Computed values

* Mn6 S9 Sb2 (P3̄1m): derived from Berry phases for the Born charges (r²SCAN+rVV10) average Sb BEC 5.45 e
* Mn1 S4 Sb2 (R3̄m): derived from Berry phases for the Born charges (r²SCAN+rVV10) average Sb BEC 4.95 e